Benchmark for Cu3AsSe4 (I-42m)

Transverse speed of sound
- calculated, r²SCAN: 2.16 km/s
- experiment: 2.1 km/s (298 K, ultrasound)

Shear modulus
- calculated, r²SCAN+rVV10: 26 GPa
- calculated, r²SCAN: 26 GPa
- experiment: 25.2 GPa (298 K, ultrasound)